DFT results

[MACE-MPA-0 (machine-learned potential)] α-cristobalite SiO2 (P41212): energy relative to the P1 phase = -39.29 meV/atom
[DFT-PBEsol] AlSb (Pa-3): energy relative to the P1 phase = -111.3 meV/atom